Simulation summary

r2SCAN meta-GGA gives TiPd$_3$Zn$_2$ (space group P4/mmm) an enthalpy of formation of -0.60 eV per atom.

r2SCAN meta-GGA gives SrCuZn$_2$Ga (space group Imm2) a Cu 3d orbital occupancy per atom of 9.8, a normalized first moment of the occupied Cu 3d projected density of states about E$_F$ of -3.10 eV, a Zn 3d orbital occupancy per atom of 10, a normalized first moment of the occupied Zn 3d projected density of states about E$_F$ of -7.39 eV, a Ga 4s orbital occupancy per atom of 1.6 and a normalized first moment of the occupied Ga 4s projected density of states about E$_F$ of -6.14 eV.

r2SCAN meta-GGA gives beta′-TaRu a Ru quadrupolar coupling constant C$_Q$ (absolute value) of 26.6 MHz and a maximum ruthenium nuclear quadrupole resonance (NQR) frequency of 7.97 MHz.

r2SCAN meta-GGA predicts that MgMnPd$_6$ (space group P4/mmm) has an average Bader volume of Mg of 5.4 Å3, an average Bader volume of Mn of 10.8 Å3 and an average Bader volume of Pd of 17.3 Å3.

r2SCAN meta-GGA predicts that Sc$_5$Rh$_4$Sn (space group P4/mmm) has a mean Bader effective charge Q$_B$ of Sc of 1.54 e, a mean Bader effective charge Q$_B$ of Rh of -1.65 e and a mean Bader effective charge Q$_B$ of Sn of -1.08 e.

r2SCAN meta-GGA gives Nb$_3$V$_3$Sn$_2$ (space group R32) (remark: metallic, and in good metals electrons carry most of the heat) a bulk modulus divided by modulus of rigidity of 2.88, a longitudinal sound velocity of 5.14 km s⁻¹, a shear wave velocity of 2.50 km s⁻¹, an average speed of sound of 2.81 km s⁻¹, a Debye temperature of 325 K and a theoretical minimum κ$_L$ of 0.85 W/mK.

r2SCAN meta-GGA gives LaScMgIn (space group F-43m) a nearest-neighbour bond length d(La–Mg) of 3.26 angstrom and a nearest-neighbour bond length d(Sc–In) of 3.26 angstrom.

r2SCAN meta-GGA predicts that ScCrGe2 (space group Pbam) has a net magnetization of 0.00 μB per atom.

r2SCAN+rVV10 gives SrCe2Se4 (space group I-42d) a nearest-neighbour bond length d(Ce–Se) of 2.99 angstrom and a nearest-neighbour bond length d(Sr–Se) of 3.08 angstrom.

r2SCAN meta-GGA predicts that La$_3$Pd$_2$Pt$_2$Ge$_4$ (space group Immm) has a CIE L* of 68, a CIE a* of 4, a b* coordinate in CIELAB colour space of 1 and a CIELAB chroma C* of 5.

r2SCAN meta-GGA predicts that CaEu2MoO6 (space group P21/c) has an O 2p orbital occupancy per atom of 4.9 and a normalized first moment of the occupied O 2p projected density of states about E$_F$ of -4.59 eV.

HSE06 hybrid DFT gives Cs2VI2Cl4 (space group Immm) a calculated E$_g$^dir of 1.42 eV.

r2SCAN+U shifted to the HSE06 gap gives RbFe(HPO$_3$)$_2$ (space group P6$_3$mc) a n$_∞$ of 1.68, a high-frequency dielectric constant of 2.81, a refractive index at 589 nm of 1.71, an optical anisotropy Δn in the long-wavelength limit of 0.063, a birefringence at 589 nm of 0.073 and a constringence of 27.

r2SCAN meta-GGA predicts that YWGe3 (space group P63/mmc) has a CIE L* of 76, a CIE a* of -1, a b* coordinate in CIELAB colour space of -4 and a CIELAB chroma C* of 4.

r2SCAN meta-GGA predicts that BaSr2Ga4 (space group Immm) has an incompressibility of 36 GPa.

r2SCAN meta-GGA predicts that Sc$_2$Si (space group P4/nmm) has an interband imaginary permittivity ε″ at 0.5 eV of 25, an interband imaginary permittivity ε″ at 0.75 eV of 24, an interband imaginary permittivity ε″ at 1 eV of 15, an interband imaginary permittivity ε″ at 1.25 eV of 15, an interband imaginary permittivity ε″ at 1.5 eV of 19 and an interband imaginary permittivity ε″ at 2 eV of 25.

r2SCAN+rVV10 predicts that CsNaB$_2$Br$_8$ (space group P-3) has an electron band mass of 1.20 m₀.

r2SCAN meta-GGA predicts that Mg$_2$Pd$_3$ (space group P4/mmm) has an interband imaginary permittivity ε″ at 3 eV of 7.8 and an interband imaginary permittivity ε″ at 5 eV of 4.5.

r2SCAN meta-GGA predicts that Sc$_2$(CN$_2$)$_3$ (space group C2/m) has a V$_{zz}$(Sc) of -0.96 ×10²¹ V/m², an asymmetry parameter η of the Sc EFG tensor of 0.25, a Sc quadrupolar coupling constant C$_Q$ (absolute value) of 5.10 MHz and a maximum scandium nuclear quadrupole resonance (NQR) frequency of 1.09 MHz.

r2SCAN+rVV10 gives Na$_2$ThPa$_2$Te$_6$ (space group C2/m) a V$_{zz}$(Na) of -0.04 ×10²¹ V/m², an asymmetry parameter η of the Na EFG tensor of 0.64, a Na quadrupolar coupling constant C$_Q$ (absolute value) of 0.108 MHz, a maximum sodium nuclear quadrupole resonance (NQR) frequency of 0.058 MHz, a V$_{zz}$(Th) of -2.24 ×10²¹ V/m² and an asymmetry parameter η of the Th EFG tensor of 0.18.

r2SCAN meta-GGA predicts that SrLaSn (space group P6$_3$/mmc) has an interband imaginary permittivity ε″ at 0.5 eV of 18, an interband imaginary permittivity ε″ at 0.75 eV of 14, an interband imaginary permittivity ε″ at 1 eV of 13, an interband imaginary permittivity ε″ at 1.25 eV of 12, an interband imaginary permittivity ε″ at 1.5 eV of 12 and an interband imaginary permittivity ε″ at 2 eV of 21.

r2SCAN meta-GGA gives Pd$_2$In$_2$Bi (space group P4/mbm) a real relative permittivity (n² − k²) at 633 nm of -14 and a dielectric loss factor ε″ at 633 nm wavelength of 24.

r2SCAN meta-GGA gives Mg2Pd3Zn4 (space group C2/m) a mean Bader effective charge Q$_B$ of Mg of 1.59 e, a mean Bader effective charge Q$_B$ of Pd of -1.02 e and a mean Bader effective charge Q$_B$ of Zn of -0.03 e.

r2SCAN shifted to the HSE06 gap predicts that Y2BiIrO8 (space group Cmmm) has a refractive index along the a axis at 589 nm of 2.85, a refractive index n$_b$ at 589 nm of 2.34 and a refractive index at 589 nm for light polarized along c of 3.21.